Simulation summary

| compound | symmetry | case | method | remark | average nearest-neighbor outward relaxation at the defect site [Å] | maximum host-atom displacement Δr$_{max}$ [Å] |
|---|---|---|---|---|---|---|
| AlBN2 | P-4m2 | neutral Al vacancy, 32-atom cell | DFT (r2SCAN) | - | 0.181 | 0.206 |
| KBiSTe | R3m | neutral Bi-on-S antisite, 28-atom cell | DFT (r2SCAN) | - | 0.196 | 0.356 |
| Al$_3$Sc$_4$Ti | P4/mmm, #123 | neutral scandium vacancy defect, 32-atom cell | DFT (PBEsol) | - | -0.204 | 0.349 |
| GeMoO$_4$ | I4$_1$md, #109 | neutral molybdenum vacancy defect, 24-atom cell | DFT (r2SCAN) | - | 0.104 | 0.505 |
| HfPt$_9$Sc$_2$ | P4/mmm, #123 | neutral platinum vacancy defect (site 4 of 4), 24-atom cell | DFT (r2SCAN) | - | -0.027 | 0.080 |
| Zr3TiN4 | Cmmm | neutral N vacancy (next to 2 Ti and 4 Zr), 32-atom cell | DFT (r2SCAN) | - | 0.070 | 0.127 |
| Au$_4$GeZn | Fddd, #70 | neutral germanium vacancy defect, 36-atom cell | DFT (PBEsol) | - | -0.066 | 0.129 |
| CrMnO$_8$Sb$_2$ | Cmmm, #65 | neutral antisite chromium on the antimony sublattice, 24-atom cell | DFT (r2SCAN) | not the ground state | 0.005 | 0.076 |